DFT results

We ran RPBE//rev-vdW-DF2 on the decomposition of surface-bound WI2 to surface-bound WI and iodine adatom on W(110) (remark: this method puts whole depositions too far uphill; a bond is so stretched that an adsorbate may be little more than its pieces; a pose with a barely broken bond is lower) and found that its Δ_rE for separately adsorbed species is -0.20 eV. When Al(C2H5)3F* -> Al(C2H5)3* + F* on γ-TiAl(110) with Al termination is calculated with r2SCAN+rVV10//rev-vdW-DF2 (remark: this method puts whole depositions too far uphill; the slab's lower magnetic state isn't used), the Δ_rE for separately adsorbed species is 0.25 eV. When the etch step (*Si)2(*SiCl)GeCl → the surface without it + GeCl2(g) (GeCl2 leaving, with its neighbour's Cl; Ge in place of the reacting Si atom) on Si(100)-(2×1), with one Cl on each dimer atom (1.18 nm² cell) is calculated with RPBE//r2SCAN+rVV10 (remark: not checked against measurements), the ΔE to separated products, best site found is 3.37 eV. We ran r2SCAN+rVV10 on the reaction Si-N + HBr → Si-Br + H-N of one molecule with one Si-N bond in hydrogenated amorphous silicon nitride (SiN:H) with 20% H (modelled as Si44N62H26) (at one 1.74 Å bond picked for a low transition state, with the attacked Si bonded to 4 N, and the leaving N to 1 H and 2 Si at angles of 115° and 124° to the bond) (remark: this method missed its lab check on reaction energies; the glass is a bond-switching model; the molecule falls apart with no barrier; the attacked bond doesn't fully break; includes a lasting rearrangement of the glass) and found that its reaction energy relative to the gas-phase molecule and the pristine glass (negative = exothermic) is -0.52 eV. We ran optB88-vdW//r2SCAN+rVV10 on the reaction N-H* + Si(nPr)Cl3 → N-Si(nPr)Cl2* + HCl (Si(nPr)Cl3 = trichloro(propyl)silane) on amorphous Si3N4, surface groups: 4.3 NH2/nm² + 4.3 NH/nm² (1.16 nm² cell) (remark: not checked against measurements; its edge-sharing tetrahedra may be unusually reactive; one patch of a glass that a learned potential made; the slab has a lower form) and found that its ΔE, separated reactants → adsorbed products is -0.48 eV, its reaction energy from the separated reactants to the separated products is -0.17 eV and its desorption energy of the gaseous by-product is 0.32 eV. We ran RPBE//rev-vdW-DF2 on Mo(CH2CHCH2)(CO)(a) → Mo(CO)(a) + CH2CHCH2(a) on the molybdenum (321) surface (remark: this method puts whole depositions too far uphill) and found that its Δ_rE for separately adsorbed species is 0.15 eV. When the formation of Al(N(CH3)2)* and acac* from Al(N(CH3)2)(acac)* on the Al/Ni-terminated (110) facet of NiAl (acac: acetylacetonate) is calculated with optB88-vdW//rev-vdW-DF2 (remark: this method puts whole depositions too far uphill), the Δ_rE for separately adsorbed species is 1.54 eV. When the reaction RhCl(PF3)2* + AlH2* → Rh(PF3)2* + AlH2Cl* on the Al/Rh-terminated RhAl(110) surface is calculated with rev-vdW-DF2 (remark: this method puts whole depositions too far uphill), the Δ_rE for separately adsorbed species is -1.43 eV. When Me-amd* + N₂H₄* → HMe-amd* + NH₂NH* on the Ni(111) surface (HMe-amd: N,N'-dimethylacetamidine, Me-amd: N,N'-dimethylacetamidinate) is calculated with optB88-vdW//rev-vdW-DF2 (remark: not checked against measurements), the Δ_rE for separately adsorbed species is -0.18 eV. When SiHF2(ads) → SiHF(ads) + F(ads) on Ni-terminated δ-Ni2Si(100) (axes b < a < c) is calculated with optB88-vdW//rev-vdW-DF2 (remark: not checked against measurements), the Δ_rE for separately adsorbed species is 0.75 eV. We ran optB88-vdW//r2SCAN+rVV10 on the reaction [C2H3O2]* + Hf(NMe2)4 → NMe2* + [C2H3O2]Hf(NMe2)3* (Hf(NMe2)4 = tetrakis(dimethylamido)hafnium) at a full inhibitor layer of acetic acid (bound by AcOH + OH* → C2H3O2* + H2O; 4.1 per nm²) on amorphous TiO2 surface with an OH density of 4.1 nm⁻² (1.46 nm² cell) (remark: not checked against measurements; in the adsorbed product the ligand only bridges to the surface; one patch of a glass that a learned potential made) and found that its ΔE, separated reactants → adsorbed products is -0.89 eV. When the elementary step SiFI3* → SiFI2* + I* at the Co/Si-terminated (100) surface of CoSi is calculated with optB88-vdW//rev-vdW-DF2 (remark: not checked against measurements), the Δ_rE for separately adsorbed species is -0.50 eV.